BY3 [R-3m, #166], fixed Y3C cell | GGA-PBEsol | near-Fermi-level density of states (DOS, window half-width ≈ 0.2 eV): 1.611 states/eV per atom | avg. Fermi velocity vF: 2.086 10⁵ m/s